First-principles data

compound, symmetry, theory, remark, result
TiIrPdCu, F-43m, PET-OMAD-S (machine-learned potential), -, elastic constant C11 188.3 GPa; elastic constant C12 218.3 GPa; elastic constant C44 113.5 GPa
copper calcium chloride Cu2CaCl4, No. 111, PET-OMAD-S (machine-learned potential), -, elastic constant C11 26.75 GPa; elastic constant C12 20.57 GPa; elastic constant C13 17.05 GPa; elastic constant C33 24.26 GPa; elastic constant C44 -8.47 GPa
HfAlSi, P3212, DFT-PBEsol, doubtful: the cell is unstable against strain in DFT, elastic constant C11 185.0 GPa; elastic constant C12 80.80 GPa; elastic constant C13 79.96 GPa; elastic constant C33 202.1 GPa; elastic constant C44 -25.26 GPa
As1 Cu1 Na2 Se4, No. 121, DFT-PBEsol, doubtful: the cell is unstable against strain in DFT, elastic constant C11 42.53 GPa; elastic constant C12 35.94 GPa; elastic constant C13 25.43 GPa; elastic constant C33 59.98 GPa; elastic constant C44 -7.10 GPa
ruthenium silver bismuth oxide RuAgBi2O6, No. 146, DFT (r2SCAN), doubtful, elastic constant C11 156.5 GPa; elastic constant C12 151.4 GPa; elastic constant C13 55.24 GPa; elastic constant C33 71.91 GPa; elastic constant C44 27.45 GPa
platinum antimonide Pt4Sb, No. 87, DFT-PBEsol, doubtful: the cell is unstable against strain in DFT, elastic constant C11 248.0 GPa; elastic constant C12 233.1 GPa; elastic constant C13 187.0 GPa; elastic constant C33 248.2 GPa; elastic constant C44 12.82 GPa
Hg2 Pb3 Se1 Te4, No. 166, MACE-MPA-0 (machine-learned potential), -, elastic constant C11 39.96 GPa; elastic constant C12 50.30 GPa; elastic constant C13 32.09 GPa; elastic constant C33 58.72 GPa; elastic constant C44 -14.42 GPa
Ni-Au-Sn compound Ni4AuSn3, No. 123, SevenNet-l3i5 (machine-learned potential), -, elastic constant C11 130.8 GPa; elastic constant C12 99.26 GPa; elastic constant C13 109.9 GPa; elastic constant C33 133.1 GPa; elastic constant C44 13.19 GPa